formula; method; remark; adatom binding energy relative to the free atom (negative = bound) [eV]
a single Mo adatom on Cu(100) with Ta in a quarter of its top layer; PBEsol; "the same calculation in r2SCAN+rVV10 missed its lab check on metal adatoms; the adatom is metastable, as it's lower once it enters or rearranges the surface; the adatom is partly embedded, or the surface buckles under it; the added element's arrangement is assumed"; -5.708
a single Au adatom on two layers of pseudomorphic Au on Ru(0001); RPBE; "the same calculation in r2SCAN+rVV10 missed its lab check on metal adatoms; the adatom is metastable, as it's lower once it enters or rearranges the surface; the added element's arrangement is assumed"; -1.911
isolated Ru adatom on Mo(110) with 25% Pd in the top layer; PBEsol; "the same calculation in r2SCAN+rVV10 missed its lab check on metal adatoms; the added element's arrangement is assumed"; -7.059
isolated Cu adatom on W(110) with 25% Ga in the top layer; r²SCAN+rVV10; "this method missed its lab check on metal adatoms; the added element's arrangement is assumed"; -3.747